Compound & Space group & Functional & Result \\
\hline
RbMgAlSb$_{2}$ & #12 & r²SCAN+rVV10 shifted to the HSE06 gap & computed onset above band gap 0.11 eV; onset of direct absorption at 10 per μm 2.34 eV; direct absorption at 589 nm 5.0 per μm; efficiency of an ideal solar cell 0.5 μm thick by direct absorption 28.1 % \\
Ni$_{2}$Ir & #139 & DFT (r2SCAN) & magnetisation 0.73 T; spin polarisation at Fermi level -37 % \\
PrUO$_{4}$ & #166 & r²SCAN+U & volume 13.8 Å³ per atom \\
Tm$_{3}$Cu$_{4}$Si$_{4}$ & #71 & DFT (r2SCAN) & volume 16.1 Å³ per atom \\
C30H22Co2N4O10 & P-1 & r²SCAN+rVV10 & effective density of valence states at 300 K 1.2e+21 per cm³; distance to the next valence band of its spin 0.13 eV; distance to the valence top of the other spin 0.29 eV \\
Sc2Fe3Si & Amm2 & DFT (r2SCAN) & net moment 0.88 μB per atom \\
PaHSe$_{2}$ & #160 & r²SCAN+rVV10 & gap slope with pressure -59.5 meV/GPa; computed gap slope with log volume 1.85 eV; computed least direct gap slope with log volume 1.57 eV; hydrostatic bulk modulus 31.1 GPa \\
Tl$_{2}$Ta$_{2}$(HP$_{5}$O$_{16}$)(PO$_{4}$)$_{2}$ & #11 & r²SCAN shifted to the HSE06 gap & refractive index at 589 nm (at 13° from c) 1.76; refractive index at 589 nm (along b) 1.77; refractive index at 589 nm (at 18° from a) 1.78 \\
TaVCo & #38 & DFT (r2SCAN) & mean Bader basin volume (Ta) 15.9 Å³; mean Bader basin volume (V) 11.4 Å³; mean Bader basin volume (Co) 13.8 Å³ \\
K$_{2}$NaGaSb$_{2}$ & #72 & hybrid DFT (HSE06) & computed band gap 1.09 eV \\
MnFe$_{2}$B$_{4}$ & #71 & DFT (r2SCAN) & largest spin moment within a sphere 2.41 μB \\
RhOF & #59 & r²SCAN+rVV10 & gap slope with pressure -11.1 meV/GPa; computed gap slope with log volume 0.76 eV; computed least direct gap slope with log volume 0.76 eV; hydrostatic bulk modulus 68.1 GPa \\